DFT results

| compound | symmetry | theory | incompressibility [GPa] |
|---|---|---|---|
| V3W2Mo3 | Immm | r²SCAN | 257 |
| IrMgLa₃ | P-1 | r²SCAN | 26 |
| PtIrCaSi₂ | P4/nmm | r²SCAN | 153 |
| FeWP₈ | P-31c | r²SCAN | 160 |